{"compound": "NiCl* → Ni* + Cl* step on the (111) surface of NiSi with mixed Ni/Si termination", "method": "rev-vdW-DF2", "remark": "the saddle has no imaginary mode on a rigid slab; the surface itself rearranges; the barrier may be too low, as DFT didn't follow the whole path", "Ni-Cl distance in the transition state (breaking bond) [Å]": 3.47, "net Bader charge on the adsorbate in the transition state [e]": -1.00, "zero-point correction to the forward barrier [eV]": 0.00}
{"compound": "surface step NiCl₂* + H* → NiCl* + HCl* on the Al/Ni-terminated (110) face of NiAl", "method": "rev-vdW-DF2", "Ni-Cl distance in the transition state (breaking bond) [Å]": 3.39, "Cl-H distance in the transition state (forming bond) [Å]": 1.32, "magnitude of the transition state's imaginary frequency (rigid slab) [cm-1]": 29, "net Bader charge on the adsorbate in the transition state [e]": -0.93, "zero-point correction to the forward barrier [eV]": 0.00}